DFT results

Calculations on Ca2MgZnBi4 in I-4m2 with r²SCAN+rVV10 yield an elastic constant (C11) of 93.5 GPa, an elastic constant (C12) of 34.5 GPa, an elastic constant (C13) of 17.7 GPa, an elastic constant (C33) of 53.3 GPa, an elastic constant (C44) of 20.8 GPa and an elastic constant (C66) of 34.0 GPa. With DFT-r2SCAN, we obtain for rhombohedral PmAg2PuO6 in R-3 (remark: 4f levels left out) a calculated least direct gap of 1.42 eV. With DFT-r2SCAN, we obtain for monoclinic KCd4V3O12 in Cc an electrons per atom (filled shells, K 3p) of 6.0, a band centre from the valence band top (filled shells, K 3p) of -11.49 eV, an electrons per atom (filled shells, Cd 4d) of 9.9, a band centre from the valence band top (filled shells, Cd 4d) of -6.32 eV, an electrons per atom (filled shells, V 3d) of 2.9 and a band centre from the valence band top (filled shells, V 3d) of -3.11 eV. With DFT-r2SCAN, we obtain for monoclinic PdAg5Au6 in C2/m a mean Bader basin volume (Pd) of 16.5 Å³, a mean Bader basin volume (Ag) of 15.9 Å³ and a mean Bader basin volume (Au) of 18.3 Å³. Calculations on tetragonal Ti2CrRh in P4/mmm with DFT-r2SCAN yield a mean Bader basin volume (Ti) of 10.2 Å³, a mean Bader basin volume (Cr) of 15.8 Å³ and a mean Bader basin volume (Rh) of 21.4 Å³. With DFT-r2SCAN, we obtain for trigonal Mg7Au2Ga in P3m1 an electrons per atom (filled shells, Au 5d) of 9.8, a band centre from the Fermi level (filled shells, Au 5d) of -5.16 eV, an electrons per atom (filled shells, Ga 4s) of 1.7, a band centre from the Fermi level (filled shells, Ga 4s) of -6.41 eV, an electrons per atom (filled shells, Ga 4p) of 3.9 and a band centre from the Fermi level (filled shells, Ga 4p) of -2.29 eV. Calculations on trigonal BaCrSbO6 in P312 with r²SCAN+U yield a mean spins with what they induce (Cr) of 1 μB. With DFT-r2SCAN, we obtain for orthorhombic Ti5V in Amm2 an elastic constant (C44) of 54.2 GPa, an elastic constant (C55) of 33.2 GPa and an elastic constant (C66) of 52.5 GPa. Calculations on tetragonal Rh9Ir2Pd in P4/mmm with DFT-r2SCAN yield a plasma frequency of 7.08 eV, a rms Fermi velocity of 4.76 ×10⁵ m/s, a resistivity times mean free path of 5.03 ×10⁻¹⁶ Ω m², a lowest plasma frequency of 5.93 eV, a highest plasma frequency of 7.59 eV and a resistivity times mean free path along best axis of 4.46 ×10⁻¹⁶ Ω m². Calculations on triclinic K2UCl6 in P-1 with r²SCAN+U yield a magnetisation of 0.080 T. Calculations on trigonal Y2Rh3In in P-3m1 with DFT-r2SCAN yield an absorption of a small sphere in water (400 to 700 nm) of 19 μm²/μm³ and an absorption of a small sphere in water (700 to 1350 nm) of 5.9 μm²/μm³. Calculations on tetragonal ScPt4ZnGa2 in P4/mmm with DFT-r2SCAN yield a reflectance (450 nm) of 48 %, a reflectance (550 nm) of 51 %, a reflectance (633 nm) of 53 % and a reflectance (650 nm) of 55 %. Calculations on triclinic Ca2PbCuF8 in P-1 with DFT-r2SCAN yield an energy of formation of -3.2 eV per atom. With DFT-r2SCAN, we obtain for tetragonal La3O4Te in P4/mmm a width of hyperbolic range of 1.30 eV and a mean interband ε2 from 800 to 2500 nm of 3.5. Calculations on monoclinic Rh6IrPd in C2/m with DFT-r2SCAN yield a states at the Fermi level per eV per atom of its element (Rh 4d) of 1.19, a states at the Fermi level per eV per atom of its element (Ir 5d) of 1.06 and a states at the Fermi level per eV per atom of its element (Pd 4d) of 0.84. Calculations on tetragonal Cs2AlHF4 in P4/mmm with DFT-HSE06 yield a calculated least direct gap of 6.28 eV and a calculated band gap with spin-orbit coupling of 5.57 eV. Calculations on monoclinic Ag3MnF6 in P21/c with r²SCAN+U yield a mean spins with what they induce (Mn) of 4 μB. Calculations on tetragonal RaCoAm2S5 in I4/mcm with DFT-r2SCAN yield a mean Bader charge (Ra) of 1.54 e, a mean Bader charge (Co) of 0.87 e, a mean Bader charge (Am) of 1.72 e and a mean Bader charge (S) of -1.17 e. Calculations on MnI2·2H2O in C2/m with r²SCAN+U+rVV10 yield a field gradient Vzz (I) of -11.9 ×10²¹ V/m², a field gradient's asymmetry (I) of 0.91, a quadrupole coupling size (I) of 198 MHz and a highest NQR line (I) of 53.1 MHz. Calculations on tetragonal NiPd3Zn4 in I4/mmm with DFT-r2SCAN yield a mean Bader basin volume (Ni) of 12.7 Å³, a mean Bader basin volume (Pd) of 16.5 Å³ and a mean Bader basin volume (Zn) of 11.2 Å³. Calculations on FeAl3 in Cmcm with DFT-r2SCAN yield a log moment slope with log volume of 6.77 and a hydrostatic bulk modulus of 116 GPa. With r²SCAN+rVV10 shifted to the HSE06 gap, we obtain for monoclinic K4Au2IBr in P2/m a refractive index at long wavelengths of 1.94, an electronic permittivity of 3.76, a refractive index at 589 nm of 2.06, a birefringence at long wavelengths of 0.030, a birefringence at 589 nm of 0.065 and a Abbe number of 9.5. With DFT-r2SCAN, we obtain for Zr8CoNi2 in I4/mmm a nearest neighbours (Zr–Co) of 2.74 Å and a nearest neighbours (Zr–Ni) of 2.76 Å. With DFT-r2SCAN, we obtain for trigonal YAg2ScO4 in P-3m1 an electron mass (in the ab plane) of 1.1 m_e and an electron mass (along c) of 0.34 m_e.